First-principles data

crystal & symmetry & functional & sizes of spin moments (with spin-orbit coupling, Cm) [μB] & sizes of spin moments (with spin-orbit coupling, V) [μB] & net spin moment (with spin-orbit coupling) [μB per formula unit] \\
\hline
orthorhombic SrCmVO$_{4}$ & Aem2 & r2SCAN+U & 6.13 & 1.46 & 4.83 \\